First-principles data

Within DFT (LDA), the (100) CaCu2GeSe4 surface (#121) (slab thickness = 15.2 Å) (remark: doubtful: it includes the strain energy of another functional's geometry) is found to have a surface energy of 0.76 J/m².

Within DFT-r2SCAN, Rh2ZnSn4 (R-3m) is found to have a DOS within ~0.4 eV of EF of 0.409 states/eV per atom.

the (110) Ti3Cu surface (#123) (slab thickness = 4.0 Å) was studied in PET-OMat-S (machine-learned potential), where its surface energy equals 1.57 J/m².

Within r2SCAN+D3(BJ), Hf5S8Se2 (#12) is found to have a harmonic average of the effective mass of holes over crystal directions of 0.789 m_e.

Sc substituting for Zr (site 2 of 2) in Lu4Zr3O12 (P-1) (1 in 6) was studied in r2SCAN+rVV10, where its total spin moment ms of the cell equals 1 μ_B and its largest on-site spin moment equals 0.189 μ_B.

Within DFT-r2SCAN, V substituting for Ge in HfGeO4 (I41/a) (1 in 4) is found to have a computed widest gap in the density of states around EF of 1.960 eV and a computed gap between the highest occupied and lowest unoccupied levels of 0.787 eV.

The neutral calcium vacancy in Cs2CaSe2 (#15) (supercell of 30 atoms) was studied in DFT-HSE06 (remark: doubtful), where its total spin moment ms of the cell equals 2 μ_B.

Within DFT-r2SCAN, a substitutional aluminum impurity at the zinc site (site 2 of 2) in Cd2Zn3S5 (#5) (1 out of 9) is found to have a unit cell dimension a of 12.40 Å, a cell parameter along the b axis of 5.622 Å, a lattice constant c of 8.795 Å, an average bond length at the dopant site (4 nearest neighbors) of 2.284 Å and an atomic volume change ΔΩ/Ω0 of 1.474 %.